Mg2HgZn2Te5 (space group R3m), R3m order with 25% unlike pairs by SevenNet-l3i5 (machine-learned potential) -> E − E(R3m order, 0% unlike pairs) -0.188 meV/atom